Simulation summary

crystal; space group; system; theory; result
NiFeB2; P21/m, no. 11; -; r²SCAN; net magnetic moment 0.00 μB per atom
Sn4Ge4SeS7(012) surface; P21, no. 4; -; r2SCAN+rVV10; surface energy 0.37 J/m²
Cu3NaO2; Ibam, no. 72; temperature: 300; r2SCAN+U; "lattice thermal conductivity in its best direction at 300 K by the Boltzmann equation in r2SCAN+U 4.62 W/(m K); mean lattice thermal conductivity with one isotope of each element at 300 K by the Boltzmann equation in r2SCAN+U 3.54 W/(m K); share of the heat-carrying phonons' scattering that is by four-phonon collisions at 300 K by the Boltzmann equation in r2SCAN+U 26.9 %; free path beyond which half of the heat is carried at 300 K by the Boltzmann equation in r2SCAN+U 9.2 nm; lattice thermal conductivity along a at 300 K by the Boltzmann equation in r2SCAN+U 2.37 W/(m K); lattice thermal conductivity along b at 300 K by the Boltzmann equation in r2SCAN+U 3.54 W/(m K)"
Be4Co3Fe; Im-3m, no. 229; -; r²SCAN; "density 6.35 g/cm³; energy above competing phases 83 meV/atom; cohesive energy 4.39 eV/atom; states at Fermi level 0.52 per eV per atom"
manganese silicon nitride; I-42d, no. 122; -; r²SCAN; "largest atomic moment 3.80 μB; magnetisation 0.00 T; lead of parallel spins over the best other order -350 meV per magnetic atom"
Bi2Au3La3Sb2; I213, no. 199; temperature: 300; derived from AMSET without the carriers' screening of phonons (r2SCAN's bands fitted to HSE06's, with spin-orbit coupling), and from the phonons' Boltzmann equation (r2SCAN); peak figure of merit with holes at 900 K for the lattice scaled from 300 K 2.27
zinc tellurite; Pbca, no. 61; temperature: 300; Boltzmann equation in the hybrid HSE06; "mean lattice thermal conductivity at 300 K by the Boltzmann equation in HSE06 1.13 W/(m K); lattice thermal conductivity in its worst direction at 300 K by the Boltzmann equation in HSE06 0.88 W/(m K); ratio of the best direction's lattice thermal conductivity to the worst's at 300 K by the Boltzmann equation in HSE06 1.45; mean width of the phonons, as a share of their frequency, at 300 K by the Boltzmann equation in HSE06 5.66 %; share of the lattice thermal conductivity that is tunnelling between modes at 300 K by the Boltzmann equation in HSE06 38.14 %"
Bi3LuO6; Ia-3, no. 206; -; HSE; computed band gap 3.52 eV